Calculated properties

## Ge(100)-(2×1), with one OH and one H on each dimer, and every OH on the same side of the row, surface Ge atom (bonded to H and 3 Ge; 1.6 Å below the adsorbate-free surface's top heavy atom) beside reacted SiHCl3 (split into Cl3HOSi (with OH from the slab, with no bond to the surface) and H (on Ge)), coverage 0.78 per nm²
PBEsol ΔSCF on r2SCAN+rVV10 geometries results
remark: its lab check passed, but had no case like this; a 3p hole stands in for the 3d one; other products may be lower
Ge 3d5/2 binding energy (referenced to the vacuum level of the adsorbate-free surface, calibrated to one measured line): 33.97 eV
Ge 3d5/2 chemical shift referenced to the substrate's own Ge 3d5/2 line: 0.10 eV